Simulation summary

Calculations on orthorhombic IrSrO3 [Imma] with GGA-PBEsol yield an atomic volume of 12.1 Å³ per atom.
With r²SCAN, we obtain for orthorhombic Cu3Ag5 [Amm2] (+0.8% uniaxial strain parallel to [010]) an atomic volume of 15.2 Å³ per atom.
Calculations on Cd3ZnS2Te2 [R3m] with r2SCAN+rVV10 yield an atomic volume of 28.0 Å³ per atom.
Calculations on rhombohedral Zn5Be2S4Se3 [R3m] with PET-MAD-S 1.6 (machine-learned potential) yield an atomic volume of 19.4 Å³ per atom.
Calculations on Cd2HgMgTe4 [Cm] with r²SCAN yield an atomic volume of 34.9 Å³ per atom.
Calculations on hexagonal ZnCdMgTe3 [P6_3mc] with BLYP yield an atomic volume of 34.8 Å³ per atom.
Calculations on tetragonal InMgN [P4/nmm] with rev-vdW-DF2 yield an atomic volume of 16.0 Å³ per atom.
With GGA-PBEsol, we obtain for monoclinic InAgS2O8 [C2/m] an atomic volume of 13.7 Å³ per atom.
With HSE06, we obtain for monoclinic Sn8Au2Pd3Co [Pm] an atomic volume of 21.1 Å³ per atom.
With PET-MAD-S 1.6+D3(BJ) (machine-learned potential), we obtain for orthorhombic Hg2MgTe3 [Cmc2_1] an atomic volume of 34.3 Å³ per atom.
With MACE-MPA-0 (machine-learned potential), we obtain for trigonal ordered Cd0.5Hg0.5S0.5Se0.5 [P3m1] ((0001) in-plane biaxial strain of -0.8%) an atomic volume of 28.4 Å³ per atom.
Calculations on tetragonal AuW2 [I4/mmm] with EAM (force field) (remark: doubtful: it relaxed to a cell whose proportions differ from the given one's by over 8%) yield an atomic volume of 17.8 Å³ per atom.
Calculations on monoclinic Al6Ta [C2/m] with PET-OMAD-S (machine-learned potential) yield an atomic volume of 16.3 Å³ per atom.
Calculations on trigonal CGeSi [P-3m1] with HSE06 yield an atomic volume of 16.1 Å³ per atom.
Calculations on TiCo6Si5 [Cmmm] (at 6 GPa) with HSE06 yield an atomic volume of 10.6 Å³ per atom.
With PET-MAD-S 1.6 (machine-learned potential), we obtain for monoclinic SnGe5 [Cm] (at a pressure of 0.5 GPa) an atomic volume of 24.8 Å³ per atom.